At the rev-vdW-DF2 level, Al(C2H5)F2 adsorbed on Al-terminated Al3Ta(110) shows a shortest Al–Ta bond length between adsorbate and surface of 2.82 Å, a shortest bond between an Al atom of the adsorbate and an Al atom of the surface of 2.85 Å, a shortest F–Al bond length between adsorbate and surface of 1.89 Å, an Al–C bond distance in the adsorbate of 1.97 Å, a C–C bond distance in the adsorbate of 1.53 Å and an Al–F bond distance in the adsorbate of 1.86 Å.